tetragonal Sn(101) grown on TiSi₂(021) [Cmcm] by r²SCAN+rVV10 => work of separation 1.48 J/m², shortest distance across 2.61 Å, contact potential -0.577 eV
cubic CdS(110) grown on cuprite Cu₂O(110), coincidence cell 2 by r²SCAN+rVV10 => work of separation 1.03 J/m², shortest distance across 2.11 Å
cubic CsPbCl₃(100) grown on orthorhombic BaMgF₄(010), coincidence cell 2 by r²SCAN+rVV10 => work of separation 0.467 J/m², shortest distance across 2.56 Å, interface dipole -0.401 eV
monoclinic HfTe₃(001) grown on cubic GaAs(110) by r²SCAN+rVV10 (remark: this method failed a lab check: work of separation) => work of separation 0.400 J/m²
orthorhombic K₂PtS₂(011) grown on trigonal CaMg₂As₂(101̄1) by r²SCAN+rVV10 => work of separation 0.440 J/m², shortest distance across 2.60 Å, interface dipole -1.11 eV
orthorhombic Cu₃Sn(001) grown on cubic SrMg(100), coincidence cell 2 by r²SCAN+rVV10 => work of separation 1.99 J/m², shortest distance across 2.58 Å, contact potential 1.21 eV
hexagonal Re(0001) grown on 3C-Ag(111) by r²SCAN+rVV10 => work of separation 3.33 J/m², shortest distance across 2.89 Å, contact potential 0.360 eV
3C-Ag(111) grown on orthorhombic MoGe₂(100) by r²SCAN+rVV10 => work of separation 2.13 J/m², shortest distance across 2.45 Å, contact potential -0.389 eV
body-centered cubic Nb(110) grown on orthorhombic SnS(100) by r²SCAN+rVV10 (remark: this method failed a lab check: work of separation) => work of separation 2.68 J/m²
W5Si3-type V₅Si₃(100) grown on trigonal Te(101̄0) by r²SCAN+rVV10 (remark: this method failed a lab check: work of separation) => work of separation 3.10 J/m²
orthorhombic Y₄C₅(110) grown on hexagonal Pd₂Ge(101̄0) by r²SCAN+rVV10 => work of separation 2.68 J/m², shortest distance across 2.14 Å, contact potential -0.874 eV
orthorhombic RbO(001) grown on cubic GaAs(100) by r²SCAN+rVV10 => work of separation 0.349 J/m², shortest distance across 3.65 Å, interface dipole -2.50 eV
zircon-type HfSiO₄(101) grown on palmierite-type Ba₃P₂O₈(011̄5) by r²SCAN+rVV10 => work of separation 1.69 J/m², shortest distance across 2.07 Å, interface dipole -0.397 eV
orthorhombic SrCaGe(100) grown on trigonal CaI₂(0001) by r²SCAN+rVV10 => work of separation 0.208 J/m², shortest distance across 3.29 Å, interface dipole -0.452 eV
CuPd(110) coating on Ga₂O₃(010) (β-gallia type) by r²SCAN+rVV10 (remark: this method failed a lab check: a work of adhesion's change between two substrates) => work of separation 1.93 J/m², work of adhesion (at most twice the metal's surface energy) 1.93 J/m², contact angle 90.6 degrees
orthorhombic Mg₂SiO₄(101) grown on orthorhombic SrN₆(001) by r²SCAN+rVV10 => work of separation 1.03 J/m², shortest distance across 2.13 Å, interface dipole -1.12 eV